Calculated properties

compound & case & functional & remark & (−2/−3) defect level above the top of the valence band [eV] & (−2/−3) defect level below the bottom of the conduction band [eV] & (−3/−4) defect level above the top of the valence band [eV] & (−3/−4) defect level below the bottom of the conduction band [eV] \\
\hline
baddeleyite-type HfO$_2$ & Pd at the Hf position & HSE06 & less sure for a partly filled d or f shell; the host's gap may be too narrow & 4.36 & 1.32 & 5.24 & 0.44 \\